Simulation summary

OH-terminated amorphous SiO$_2$ (4.1 OH nm⁻²), reaction O-H* + Ru(tmm)(CO)3 → O-Ru(CO)3(tmm·H)* (Ru(tmm)(CO)3 = tricarbonyl(trimethylenemethane)ruthenium) at a full inhibitor layer of benzotriazole (bound by benzotriazole + OH* → C6H4N3* + H2O; 2.1 per nm²), less one molecule per cell,, 1.45 nm² cell, gas at 10 Pa by transition-state theory on rev-vdW-DF2//r2SCAN+rVV10 (remark: not checked against measurements; a lower path may exist; one patch of a glass that a learned potential made; the product can fall back, so it assumes a further step that takes 1 s; the reference layer relaxed to a lower form; the slab has a lower form; with estimated vibrations) → log10 of the site-normalized net reaction rate in s⁻¹ at 150 °C, with competing channels neglected -11.3, log10 of the site-normalized net reaction rate in s⁻¹ at 250 °C, with competing channels neglected -9.7, log10 of the site-normalized net reaction rate in s⁻¹ at 350 °C, with competing channels neglected -10.3